Simulation summary

hydrogen atom transfer from adsorbed 1,3-cyclohexadiene to the Mo(111) surface to leave the adsorbed CH2CHCHCHCHCH ring, chd: 1,3-cyclohexadiene | r2SCAN+rVV10//rev-vdW-DF2 (remark: the same calculation in rev-vdW-DF2 missed its lab check) | intrinsic activation energy of the surface step, from the adsorbed reactant: 0.31 eV | transition-state level on the energy profile, with the gas-phase reactant as zero: -2.51 eV
C2H4* dissociation to CH2CH* + H* at the (111) surface of rhodium | r2SCAN+rVV10//rev-vdW-DF2 (remark: the same calculation in rev-vdW-DF2 missed its lab check; the slab's lower magnetic state isn't used) | intrinsic activation energy of the surface step, from the adsorbed reactant: 0.44 eV | transition-state level on the energy profile, with the gas-phase reactant as zero: -1.05 eV
the reaction CF3C(O)CC(O)CF2O* → CF2C(O)CC(CF3)O* + O* on Cu(111) | rev-vdW-DF2 (remark: this method missed its lab check) | intrinsic activation energy of the surface step, from the adsorbed reactant: 1.43 eV
surface reaction CH3NC(CH3)NCH_ads → CH3NC(CH3)NC_ads + H_ads on CoSi(100), Co/Si termination | RPBE//rev-vdW-DF2 (remark: the saddle has no imaginary mode on a rigid slab; a much lower path may exist) | intrinsic activation energy of the surface step, from the adsorbed reactant: 1.14 eV